Relaxed structures from a DFT study of Al(iPr-amd)(CH3) adsorbed on Al/Cu-terminated θ-CuAl2(101)

They can include metastable forms and reference structures, such as a clean host or a free molecule. Learned potentials proposed many of the starting structures, and made any amorphous part.

A slab (Al65C9Cu32H20N2), relaxed in rev-vdW-DF2 with the first 40 atoms held:
128
Lattice="14.366 0 0 -5.9777 13.0633 0 0 0 25" pbc="T T F"
Al 4.841 0.175 6
Al 9.481 1.808 6
Al -0.245 3.441 6
Al 4.395 5.074 6
Al 9.035 6.707 6
Al -0.691 8.339 6
Al 3.949 9.972 6
Al 8.589 11.605 6
Cu 0.677 1.055 6.348
Cu 5.317 2.688 6.348
Cu 9.958 4.321 6.348
Cu 0.232 5.954 6.348
Cu 4.872 7.587 6.348
Cu 9.512 9.22 6.348
Cu -0.214 10.852 6.348
Cu 4.426 12.485 6.348
Al 12.49 0.901 6.696
Al 2.764 2.534 6.696
Al 7.404 4.167 6.696
Al -2.322 5.8 6.696
Al 2.318 7.433 6.696
Al 6.958 9.066 6.696
Al -2.768 10.699 6.696
Al 1.872 12.332 6.696
Al 7.045 1.556 7.896
Al 11.685 3.189 7.896
Al 1.959 4.822 7.896
Al 6.599 6.455 7.896
Al -3.127 8.088 7.896
Al 1.513 9.721 7.896
Al 6.153 11.353 7.896
Al -3.573 12.986 7.896
Cu 4.492 1.402 8.244
Cu 9.132 3.035 8.244
Cu -0.594 4.668 8.244
Cu 4.046 6.301 8.244
Cu 8.686 7.934 8.244
Cu -1.04 9.567 8.244
Cu 3.6 11.2 8.244
Cu 8.24 12.833 8.244
Al 10.036 0.64 8.59
Al 0.308 2.279 8.587
Al 4.952 3.915 8.582
Al 9.575 5.539 8.583
Al -0.137 7.173 8.59
Al 4.506 8.808 8.579
Al 9.141 10.432 8.591
Al -0.578 12.083 8.57
Al -2.347 5.731 9.735
Al -2.79 10.68 9.745
Al 12.468 0.85 9.766
Al 2.754 2.498 9.753
Al 7.383 4.115 9.767
Al 2.304 7.376 9.762
Al 6.932 9.013 9.763
Al 1.855 12.283 9.751
Cu 3.631 0.11 10.136
Cu 8.273 1.725 10.14
Cu -1.451 3.353 10.147
Cu 2.751 9.887 10.137
Cu 7.37 11.53 10.14
Cu 3.192 4.988 10.156
Cu 7.827 6.631 10.156
Cu -1.892 8.28 10.181
Al 5.719 1.531 10.509
Al 10.363 3.139 10.505
Al 0.649 4.761 10.503
Al 5.27 6.414 10.497
Al 9.919 8.048 10.515
Al 0.216 9.672 10.501
Al 4.829 11.321 10.506
Al -4.904 12.975 10.474
Al 9.521 5.461 11.613
Al -0.187 7.087 11.613
Al 4.428 8.752 11.642
Al 9.087 10.4 11.565
Al -0.638 11.993 11.571
Al 9.955 0.573 11.653
Al 0.219 2.216 11.664
Al 4.882 3.842 11.658
Cu 7.429 0.343 12.024
Cu 12.062 1.968 12.04
Cu 2.353 3.593 12.046
Cu 6.986 5.24 12.039
Cu -2.72 6.835 11.967
Cu 1.914 8.504 12.034
Cu 6.554 10.142 12.035
Cu -3.177 11.814 12.009
Al 2.708 1.194 12.342
Al 7.417 2.851 12.339
Al 12.031 4.462 12.35
Al 2.313 6.103 12.35
Al 6.872 7.731 12.341
Al 1.918 11.023 12.314
Al -2.748 9.406 12.368
Al 6.505 12.639 12.355
H 9.508 8.037 13.712
H 5.344 0.599 14.16
H 0.353 9.219 14.278
Al -3.335 11.484 14.367
N -2.696 9.507 14.457
C 9.624 8.166 14.8
H -2.732 7.418 14.869
C -1.485 9.988 14.988
H 9.032 9.041 15.111
H -0.574 8.058 15.247
C -3.28 8.326 15.188
C -0.294 9.116 15.177
N -1.538 11.284 15.154
H 0.52 11.736 15.238
C 5.341 0.489 15.255
H 9.203 7.27 15.281
H 8.63 11.703 15.261
H 4.385 0.873 15.648
C -4.744 12.011 15.63
H 1.205 0.045 15.732
H 6.152 1.117 15.651
C -0.43 12.102 15.671
H 0.311 9.401 16.046
H -4.604 11.584 16.636
C -3.162 8.492 16.704
H -2.12 8.556 17.049
H -3.692 9.397 17.036
H 10.742 7.627 17.201
C -0.388 11.978 17.199
H -0.251 10.939 17.528
H -1.327 12.353 17.633
H 0.442 12.577 17.598

A slab (Al65C9Cu32H20N2), relaxed in rev-vdW-DF2 with the first 40 atoms held:
128
Lattice="14.366 0 0 -5.9777 13.0633 0 0 0 25" pbc="T T F"
Al 4.841 0.175 6
Al 9.481 1.808 6
Al -0.245 3.441 6
Al 4.395 5.074 6
Al 9.035 6.707 6
Al -0.691 8.339 6
Al 3.949 9.972 6
Al 8.589 11.605 6
Cu 0.677 1.055 6.348
Cu 5.317 2.688 6.348
Cu 9.958 4.321 6.348
Cu 0.232 5.954 6.348
Cu 4.872 7.587 6.348
Cu 9.512 9.22 6.348
Cu -0.214 10.852 6.348
Cu 4.426 12.485 6.348
Al 12.49 0.901 6.696
Al 2.764 2.534 6.696
Al 7.404 4.167 6.696
Al -2.322 5.8 6.696
Al 2.318 7.433 6.696
Al 6.958 9.066 6.696
Al -2.768 10.699 6.696
Al 1.872 12.332 6.696
Al 7.045 1.556 7.896
Al 11.685 3.189 7.896
Al 1.959 4.822 7.896
Al 6.599 6.455 7.896
Al -3.127 8.088 7.896
Al 1.513 9.721 7.896
Al 6.153 11.353 7.896
Al -3.573 12.986 7.896
Cu 4.492 1.402 8.244
Cu 9.132 3.035 8.244
Cu -0.594 4.668 8.244
Cu 4.046 6.301 8.244
Cu 8.686 7.934 8.244
Cu -1.04 9.567 8.244
Cu 3.6 11.2 8.244
Cu 8.24 12.833 8.244
Al 10.032 0.641 8.588
Al 0.308 2.28 8.585
Al 4.955 3.915 8.581
Al 9.575 5.539 8.584
Al -0.147 7.178 8.587
Al 4.511 8.807 8.579
Al 9.153 10.431 8.599
Al -0.572 12.083 8.569
Al 2.753 2.495 9.747
Al -2.348 5.74 9.742
Al 2.302 7.375 9.749
Al 12.469 0.852 9.76
Al 7.383 4.114 9.773
Al 6.934 9.012 9.767
Al -2.779 10.682 9.759
Al 1.853 12.285 9.757
Cu 3.64 0.106 10.13
Cu 8.269 1.728 10.146
Cu -1.454 3.355 10.144
Cu 2.752 9.888 10.134
Cu 7.373 11.531 10.14
Cu 3.195 4.987 10.153
Cu 7.823 6.625 10.153
Cu -1.9 8.296 10.204
Al 5.717 1.526 10.512
Al 10.359 3.149 10.504
Al 0.656 4.747 10.492
Al 5.27 6.413 10.501
Al 9.908 8.033 10.509
Al 0.214 9.692 10.498
Al 4.824 11.316 10.495
Al -4.889 12.968 10.489
Al 9.944 0.577 11.647
Al 0.231 2.213 11.646
Al 9.511 5.466 11.636
Al -0.184 7.072 11.569
Al 4.434 8.753 11.64
Al 9.081 10.406 11.564
Al -0.638 12.012 11.617
Al 4.878 3.841 11.655
Cu 7.426 0.346 12.039
Cu 12.063 1.971 12.032
Cu 2.353 3.593 12.043
Cu 6.982 5.237 12.044
Cu -2.735 6.843 11.983
Cu 1.92 8.497 12.01
Cu 6.552 10.143 12.04
Cu -3.147 11.817 12.023
Al 2.758 1.206 12.336
Al 12.032 4.466 12.348
Al 2.305 6.101 12.343
Al 6.893 7.731 12.33
Al 1.916 11.023 12.323
Al 6.44 12.631 12.324
Al 7.391 2.844 12.357
Al -2.874 9.387 12.4
H -0.384 8.997 13.694
H 0.373 0.074 14.268
Al -2.804 11.575 14.382
N -2.857 9.516 14.499
H 9.668 7.593 14.607
H -2.149 7.535 14.824
C -0.506 8.93 14.788
H 8.283 8.676 14.948
H 7.792 10.91 14.896
C -4.162 9.622 15.007
H 0.207 8.173 15.145
N -4.486 10.884 15.147
C 9.322 8.437 15.222
C -1.928 8.56 15.185
H -0.222 9.905 15.216
H -0.608 12.568 15.296
C -5.832 12.89 15.317
C 8.557 11.384 15.544
H 13.522 0.242 15.553
C -1.642 12.498 15.672
H 3.985 0.469 15.824
H 0.892 0.325 15.958
H 9.323 8.115 16.275
C -2.067 8.608 16.707
H -1.616 12.006 16.657
C 8.264 11.05 17.009
H -3.046 8.261 17.062
H -1.901 9.63 17.079
H -1.304 7.956 17.158
H 8.231 9.968 17.194
H 7.289 11.47 17.294
H 9.034 11.491 17.66

A slab (Al65C9Cu32H20N2), relaxed in rev-vdW-DF2 with the first 40 atoms held:
128
Lattice="14.366 0 0 -5.9777 13.0633 0 0 0 25" pbc="T T F"
Al 4.841 0.175 6
Al 9.481 1.808 6
Al -0.245 3.441 6
Al 4.395 5.074 6
Al 9.035 6.707 6
Al -0.691 8.339 6
Al 3.949 9.972 6
Al 8.589 11.605 6
Cu 0.677 1.055 6.348
Cu 5.317 2.688 6.348
Cu 9.958 4.321 6.348
Cu 0.232 5.954 6.348
Cu 4.872 7.587 6.348
Cu 9.512 9.22 6.348
Cu -0.214 10.852 6.348
Cu 4.426 12.485 6.348
Al 12.49 0.901 6.696
Al 2.764 2.534 6.696
Al 7.404 4.167 6.696
Al -2.322 5.8 6.696
Al 2.318 7.433 6.696
Al 6.958 9.066 6.696
Al -2.768 10.699 6.696
Al 1.872 12.332 6.696
Al 7.045 1.556 7.896
Al 11.685 3.189 7.896
Al 1.959 4.822 7.896
Al 6.599 6.455 7.896
Al -3.127 8.088 7.896
Al 1.513 9.721 7.896
Al 6.153 11.353 7.896
Al -3.573 12.986 7.896
Cu 4.492 1.402 8.244
Cu 9.132 3.035 8.244
Cu -0.594 4.668 8.244
Cu 4.046 6.301 8.244
Cu 8.686 7.934 8.244
Cu -1.04 9.567 8.244
Cu 3.6 11.2 8.244
Cu 8.24 12.833 8.244
Al 10.04 0.643 8.585
Al 0.312 2.264 8.602
Al 4.967 3.92 8.569
Al 9.586 5.538 8.589
Al -0.14 7.176 8.584
Al 4.51 8.815 8.582
Al 9.126 10.439 8.581
Al -0.586 12.078 8.587
Al 2.75 2.523 9.736
Al 2.304 7.402 9.742
Al -2.792 10.633 9.722
Al 12.464 0.845 9.775
Al 7.39 4.114 9.771
Al -2.343 5.742 9.763
Al 6.937 9.011 9.774
Al 1.859 12.279 9.764
Cu 8.282 1.724 10.148
Cu -1.456 3.359 10.146
Cu 3.192 5.013 10.116
Cu 7.822 6.622 10.147
Cu -1.901 8.246 10.139
Cu 3.637 0.126 10.191
Cu 2.748 9.891 10.154
Cu 7.376 11.523 10.152
Al 5.742 1.53 10.501
Al 10.362 3.144 10.504
Al 0.633 4.808 10.486
Al 5.271 6.428 10.512
Al 9.91 8.037 10.501
Al 0.205 9.649 10.496
Al 4.828 11.318 10.508
Al -4.908 12.942 10.514
Al 0.264 2.234 11.594
Al 4.882 3.856 11.605
Al 9.501 5.467 11.647
Al 9.06 10.359 11.633
Al -0.625 11.98 11.569
Al 9.969 0.585 11.651
Al -0.221 7.114 11.654
Al 4.43 8.741 11.655
Cu 7.438 0.34 12.038
Cu 2.367 3.665 11.994
Cu 6.979 5.241 12.041
Cu -2.749 6.86 12.033
Cu 1.902 8.5 12.041
Cu 6.536 10.136 12.045
Cu -3.189 11.729 11.951
Cu 12.095 1.974 12.05
Al 2.782 1.257 12.329
Al 11.992 4.464 12.338
Al 2.304 6.115 12.318
Al -2.791 9.349 12.324
Al 1.859 11.004 12.349
Al 7.4 2.845 12.355
Al 6.944 7.741 12.358
Al 6.482 12.633 12.354
H 4.942 0.521 13.967
Al 2.961 3.457 14.294
H -0.001 4.679 14.344
N 3.096 1.375 14.385
H -2.593 11.66 14.565
H -4.723 12.449 14.625
C 4.282 0.576 14.855
C 1.872 1.383 15.078
H 5.059 4.748 15.114
H -0.638 2.422 15.223
N 1.456 2.618 15.231
C -1.99 12.211 15.301
C 1.068 0.159 15.384
H -0.005 0.399 15.391
C -0.078 4.491 15.426
H -1.034 11.675 15.404
C 4.035 4.594 15.491
H 3.565 5.591 15.542
H 5.417 2.3 15.579
C 0.139 3.015 15.744
H -1.075 4.813 15.756
C 5.044 1.333 15.941
H 0.673 5.112 15.941
H 5.912 0.736 16.26
H -2.495 12.182 16.278
H -4.65 12.8 16.366
H 4.098 4.198 16.516
H 4.407 1.509 16.824
C 0.054 2.76 17.252
H 0.184 1.698 17.5
H -0.927 3.081 17.629
H 0.832 3.336 17.775
